Calculated properties

| Crystal | Space group | Theory | Result | expt. |
|---|---|---|---|---|
| MoO<sub>6</sub>V<sub>3</sub> | R-3 | r²SCAN+U | volumetric mass density 5.39 g/cc; formation energy ΔE<sub>cp</sub> relative to the most competing phases 8 meV atom⁻¹ | - |
| H<sub>2</sub>La<sub>2</sub>Pb | I4/mmm | r2SCAN | volumetric mass density 7.73 g/cc; formation energy ΔE<sub>cp</sub> relative to the most competing phases -37 meV atom⁻¹; cohesive energy 3.88 eV/atom; N(E<sub>F</sub>) 0.13 per eV per atom | - |
| Sc2In4O9 | P-3c1 | r2SCAN | volumetric mass density 6.18 g/cc; formation energy ΔE<sub>cp</sub> relative to the most competing phases 41 meV atom⁻¹; cohesive energy 5.36 eV/atom | - |
| ordered MgTe<sub>0.25</sub>Se<sub>0.75</sub> | P-43m | r²SCAN+rVV10 | volumetric mass density 3.45 g/cc; cohesive energy 3.56 eV/atom | - |
| antiperovskite Ca<sub>3</sub>NSb | - | r²SCAN+rVV10 | volumetric mass density 3.78 g/cc; formation energy ΔE<sub>cp</sub> relative to the most competing phases -136 meV atom⁻¹; cohesive energy 4.18 eV/atom | - |
| LaBi5O9 | Cm | r²SCAN+rVV10 | volumetric mass density 8.89 g/cc; formation energy ΔE<sub>cp</sub> relative to the most competing phases 73 meV atom⁻¹; cohesive energy 4.54 eV/atom | - |
| Fe<sub>3</sub>MnNb<sub>2</sub> | P6<sub>3</sub>/mmc | r2SCAN | volumetric mass density 8.22 g/cc; formation energy ΔE<sub>cp</sub> relative to the most competing phases 36 meV atom⁻¹; cohesive energy 5.05 eV/atom; N(E<sub>F</sub>) 0.76 per eV per atom | - |
| AsSb<sub>3</sub>Te<sub>3</sub> | R-3m | r²SCAN+rVV10 | volumetric mass density 6.39 g/cc; formation energy ΔE<sub>cp</sub> relative to the most competing phases 22 meV atom⁻¹; cohesive energy 2.78 eV/atom; N(E<sub>F</sub>) 0.04 per eV per atom | - |
| B<sub>3</sub>NiTi | Cmcm | r2SCAN | volumetric mass density 5.55 g/cc; formation energy ΔE<sub>cp</sub> relative to the most competing phases 46 meV atom⁻¹; cohesive energy 6.30 eV/atom; N(E<sub>F</sub>) 0.32 per eV per atom | - |
| Fe3Si | Fm-3m | r2SCAN | volumetric mass density 7.31 g/cc; formation energy ΔE<sub>cp</sub> relative to the most competing phases 15 meV atom⁻¹; cohesive energy 4.87 eV/atom; N(E<sub>F</sub>) 0.69 per eV per atom | density 7.25 g/cm³ (D0_3, from lattice parameters) |
| O<sub>4</sub>TiV<sub>2</sub> | Cmmm | r²SCAN+U | volumetric mass density 4.59 g/cc; formation energy ΔE<sub>cp</sub> relative to the most competing phases 56 meV atom⁻¹ | - |
| CuMn2S4 | Fd-3m | r2SCAN | volumetric mass density 4.14 g/cc; formation energy ΔE<sub>cp</sub> relative to the most competing phases -42 meV atom⁻¹; cohesive energy 3.96 eV/atom; N(E<sub>F</sub>) 0.37 per eV per atom | - |
| α-PdTi | - | r2SCAN | volumetric mass density 8.25 g/cc; formation energy ΔE<sub>cp</sub> relative to the most competing phases 6 meV atom⁻¹; cohesive energy 4.94 eV/atom; N(E<sub>F</sub>) 0.91 per eV per atom | - |
| CuNb<sub>5</sub>Sn<sub>3</sub> | P6<sub>3</sub>/mcm | r2SCAN | volumetric mass density 8.90 g/cc; formation energy ΔE<sub>cp</sub> relative to the most competing phases 3 meV atom⁻¹; cohesive energy 5.27 eV/atom; N(E<sub>F</sub>) 0.50 per eV per atom | - |
| C<sub>3</sub>Sc<sub>4</sub> | I-43d | r²SCAN+rVV10 | volumetric mass density 3.87 g/cc; formation energy ΔE<sub>cp</sub> relative to the most competing phases -57 meV atom⁻¹; cohesive energy 6.38 eV/atom | - |
| sodium bromide | P6<sub>3</sub>/mmc | r2SCAN | volumetric mass density 2.66 g/cc; formation energy ΔE<sub>cp</sub> relative to the most competing phases 56 meV atom⁻¹; cohesive energy 2.95 eV/atom | NaBr (Fm-3m): cohesive energy 581 kJ/mol (heats of formation); NaBr (rock salt, Fm-3m): density 3.202 g/cm³ (300 K, X-ray density) |
| Fe<sub>7</sub>Ni<sub>5</sub> | P4/mmm | r2SCAN | volumetric mass density 8.39 g/cc; formation energy ΔE<sub>cp</sub> relative to the most competing phases 14 meV atom⁻¹; cohesive energy 4.74 eV/atom; N(E<sub>F</sub>) 0.64 per eV per atom | - |
| Ti3Mo2Si3 | Amm2 | r2SCAN | volumetric mass density 5.91 g/cc; formation energy ΔE<sub>cp</sub> relative to the most competing phases 93 meV atom⁻¹; cohesive energy 5.54 eV/atom; N(E<sub>F</sub>) 0.59 per eV per atom | - |
| AlAu<sub>2</sub>Ti | Fm-3m | r2SCAN | volumetric mass density 11.81 g/cc; formation energy ΔE<sub>cp</sub> relative to the most competing phases 41 meV atom⁻¹; cohesive energy 4.24 eV/atom; N(E<sub>F</sub>) 0.45 per eV per atom | - |
| CrB-type AlHf | - | r2SCAN | volumetric mass density 9.11 g/cc; formation energy ΔE<sub>cp</sub> relative to the most competing phases 20 meV atom⁻¹; cohesive energy 5.47 eV/atom; N(E<sub>F</sub>) 0.51 per eV per atom | density 9.07 g/cm³ (Bf type, powder, X-ray density from cell) |
| ClNdOs | P-3m1 | vdW-DF-cx | volumetric mass density 7.84 g/cc; formation energy ΔE<sub>cp</sub> relative to the most competing phases 41 meV atom⁻¹; N(E<sub>F</sub>) 0.45 per eV per atom | - |
| clinopyroxene CaCoO<sub>6</sub>Si<sub>2</sub> | - | r²SCAN+U | volumetric mass density 3.75 g/cc; formation energy ΔE<sub>cp</sub> relative to the most competing phases -9 meV atom⁻¹ | - |
| NiTi<sub>2</sub> | Fd-3m | r2SCAN | volumetric mass density 5.78 g/cc; formation energy ΔE<sub>cp</sub> relative to the most competing phases -10 meV atom⁻¹; cohesive energy 4.95 eV/atom; N(E<sub>F</sub>) 1.07 per eV per atom | - |
| Li3LaS3 | R-3 | r2SCAN | volumetric mass density 2.85 g/cc; formation energy ΔE<sub>cp</sub> relative to the most competing phases 41 meV atom⁻¹; cohesive energy 4.34 eV/atom | - |